DFT results

- SnSiSSe monolayer of the SnS structure type whose top side carries Si and S and whose bottom side carries Sn and Se, paraelectric phase, on the ferroelectric lattice: r2SCAN meta-GGA (remark: not checked against measurements; the gap closes away from the polar form, so it's sensitive to the k-mesh) energy relative to the polar form 1250.43 meV per 4-atom cell
- cubic Sc2O3 (Ia-3, no. 206), Zr_Sc defect, charge -1, on the Sc site with 6 O at 2.08 to 2.16 Å, atom: Zr with 6 O at 2.07 to 2.35 Å, part of the defect: PBEsol ΔSCF on r²SCAN geometries (remark: such values missed their lab check, which had only other elements) core-level Zr 3d binding-energy shift (relative to Zr on Sc's site at charge +1) -1.65 eV
- adsorbed NbBr5 on Si-terminated NbSi2(10-12) carrying 9.8 pre-adsorbed H per nm², surface cell area 1.53 nm²: rev-vdW-DF2 (remark: this method missed its lab check on clean surfaces; the surface itself rearranges; the layer rearranges into a higher form than its reference, and a lower one may exist; it may split as it lands; an adsorbed state may be short-lived) change in adsorption energy from the clean surface (positive if weaker) 1.37 eV
- monoclinic Ga2O3, V_Ga–Hf_Ga center, charge 0, spin 1, on the Ga site with 4 O at a mean 1.84 Å and the Ga site with 4 O at a mean 1.84 Å, about C2h symmetry, nucleus: O with 4 Ga at 1.88 to 2.10 Å, 2.77 Å from the atom with the most spin, mean of 4 alike: r²SCAN on HSE06 geometries quadrupole coupling eQVzz/h of ¹⁷O -2.16 MHz, net spin on the atom (in its Voronoi cell) 0.029 electrons
- polar orthorhombic (Pca21) Hf0.5Zr0.5O2 with Al on 6.25% of the cation sites and P on 6.25% of the cation sites, stress-free, one quasi-random Hf14Zr14Al2P2O64 cell, single domain, axis 1 the long one and 3 along the polarization as counted from fluorite: DFT (PBEsol) (remark: not checked against measurements; functionals disagree widely) piezoelectric constant d33,f of a clamped film (along c) -1.79 pm/V
- TiN (Fm-3m, no. 225), vacancy-assisted La migration, Ti-site substitutional–vacancy pair, vacancy also on the Ti site: PBEsol on r²SCAN geometries (remark: the same calculation in r2SCAN missed its lab check) activation energy of diffusion at a fixed vacancy concentration 3.37 eV
- antipolar orthorhombic (Pbca) Hf0.5Zr0.5O2 with Gd on 12.5% of the cation sites and compensating vacancies on 3.12% of the O sites, clamped to the polar phase's (111) plane at +2% biaxial strain, in its own lowest orientation, one quasi-random Hf14Zr14Gd4O62 cell: DFT (PBEsol) (remark: not checked against measurements; the polar phase is strongly distorted) energy relative to the polar Pca21 film -7.1 meV per formula unit
- amorphous In-Zn oxide (In:Zn = 2:1), O atom (bonded to 3 In and 1 Zn; 2.83 Å from the defect) at an O vacancy holding one H (charge +1; as H on metal; the missing O was bonded to 3 In; nearest metals In at 2.0 Å, In at 2.3 Å, In at 3.4 Å, In at 3.6 Å and In at 3.8 Å): HSE06 on r²SCAN geometries (remark: such values missed their lab check; a learned potential made the glass; the sign means little, as η is near 1) quadrupole coupling C_Q of ¹⁷O 2.57 MHz
- Ag_i in amorphous Ga2O3, EF at midgap: r2SCAN meta-GGA (remark: not checked against measurements; a learned potential made the glass) most stable charge state 1 e
- MgZnO2 (Pmc21) with Ce on 6.25% of the Mg sites (1.3×10²¹ cm⁻³), ordered alloy, periodic array of neutral dopants, at the undoped r2SCAN lattice, no spin-orbit coupling: HSE06 on r²SCAN geometries (remark: not checked against measurements; one dopant per cell can't show mixed charge states) number of free electrons per dopant 1
- tetragonal SrTiO3, Na_Sr–Na_Sr center, charge -1, spin 1/2, about C1 symmetry, nucleus: Na with 8 O at 2.54 to 2.85 Å, part of the defect, 2.83 Å from the atom with the most spin: DD-PBE0 on HSE06 geometries (remark: this charge is never the stable one; some of the distortion may be the host's own; the isotropic part lacks core polarization) isotropic ²³Na hyperfine coupling a -2.26 MHz, axial ²³Na hyperfine coupling b (A∥ = a + 2b) 0.72 MHz
- zinc-blende CdTe (F-43m), Cl on Te's site next to a vacancy of Cd, charge -1, C3v symmetry, atom: the defect's Cl, with 3 Cd as neighbours: r2SCAN meta-GGA single-atom (Einstein) wavenumber (stiffest axis, with all other atoms held) 135 cm-1, single-atom (Einstein) wavenumber (middle axis, with all other atoms held) 135 cm-1, single-atom (Einstein) wavenumber (softest axis, with all other atoms held) 93 cm-1, single-atom (Einstein) wavenumber (stiffest axis, with all other atoms held, 64-site cell, one k-point) 136 cm-1